We ran r2SCAN on Sc2Mg3Zr in No. 123 and found that its Curie Weiss temperature is -0.095 K.